First-principles data

## orthorhombic NbReSn₂S₈ (space group Pmm2, No. 25)
MS2 results
electronic DOS in a window of about ±0.4 eV centered on the Fermi energy: 0.304 states/eV per atom

## Al3Te4 (space group Fd-3m), on the lattice of Ga3Te4
PBE+D3 results
electronic DOS in a window of about ±0.4 eV centered on the Fermi energy: 0.285 states/eV per atom

## W2V2S5Te3 (space group Cm), -1.2% biaxial strain in the (100) plane
PBE+D3(BJ) results
remark: doubtful
electronic DOS in a window of about ±0.4 eV centered on the Fermi energy: 0.502 states/eV per atom

## BaZrNi8Sn2 (space group Cmmm), -2.25% uniaxial strain along [100], other dimensions held
DFT-PBEsol results
electronic DOS in a window of about ±0.4 eV centered on the Fermi energy: 0.936 states/eV per atom